Simulation summary

| formula | symmetry | case | functional | remark | E$_{form}$ [eV atom⁻¹] | expt. |
|---|---|---|---|---|---|---|
| LaYIn$_2$O$_6$ | P4/mmm | - | MACE-MPA-0 (machine-learned potential) | - | -2.2 | - |
| SrRh$_4$P$_3$ | P4/mmm | - | GGA-PBEsol | - | -0.9 | - |
| Zr$_4$MnPd$_3$ | P4/mmm | - | GGA-PBEsol | - | -0.5 | - |
| K$_2$TlInSb$_2$ | Cm | - | LAK | - | -0.4 | - |
| CdSc$_2$CSn | P4/mmm | - | BEEF-vdW | - | -0.3 | - |
| Mn3In2Si | Cmmm | - | r2SCAN+rVV10 | - | 0.0 | - |
| TiMoTaC$_3$ | P3m1 | - | GGA-PBEsol | - | -0.5 | - |
| Ag$_4$Pt$_4$Bi | I4/mmm | - | r²SCAN | - | 0.0 | - |
| In$_2$GaBN$_4$ | I-42m | - | AM05 | doubtful: it includes the strain energy of another functional's geometry | -0.1 | - |
| Ag$_2$SiTe$_3$ | Imm2 | - | SCAN+rVV10 | - | 0.0 | - |
| Fe$_3$Pt$_4$Ga | Pmmm | - | DFT-LDA | - | -0.3 | - |
| HgAlSbSe | R3m | - | GGA-PBEsol | - | -0.2 | - |
| V$_2$AgTe$_4$ | P3m1 | - | MACE-MPA-0 (machine-learned potential) | doubtful: it includes the strain energy of another functional's geometry | -0.2 | - |
| FePdP | P4/nmm | - | revTPSS | doubtful: it includes the strain energy of another functional's geometry | -0.5 | - |
| Ca2MgSi2S7 | P-421m | - | DFT-LDA | doubtful: it includes the strain energy of another functional's geometry | -1.4 | - |
| Co$_2$GaGe | Fm-3m | - | WC | - | -0.2 | - |
| HfPSe | Immm | - | vdW-DF2 | doubtful: it includes the strain energy of another functional's geometry | -0.9 | - |
| NbSn$_2$Te$_6$ | C2/m | - | MACE-MPA-0 (machine-learned potential) | doubtful: it includes the strain energy of another functional's geometry | -0.2 | - |
| GaAsO4 | C2221 | - | GGA-PBEsol | - | -1.5 | GaAsO4 (P3121): formation enthalpy = -240.6 kcal/mol (298 K) |
| Fe$_6$PtPdIr$_2$ | P4mm | - | r²SCAN | not the ground state; doubtful: it relaxed to a cell whose proportions differ from the given one's by over 8% | -0.1 | - |
| FeCo7 | Pmmm | - | SevenNet-0 (machine-learned potential) | - | 0.0 | - |
| ReTiSe$_4$ | Cmmm | - | PET-OMat-S (machine-learned potential) | - | -0.4 | - |
| TiCoAl | P-62m | - | SevenNet-l3i5 (machine-learned potential) | - | -0.6 | - |
| Nb$_3$V$_3$Fe$_2$ | Fmmm | ordered Fmmm structure with 75% unlike-atom pairs | r²SCAN | - | 0.1 | - |